Calculated properties

Formula & Case & Functional & Remark & ω$_{max}$(Γ) [cm-1] \\
\hline
D03 Cu$_{3}$Al & +2% [001] uniaxial strain & HSE06 & without LO-TO splitting & 281 \\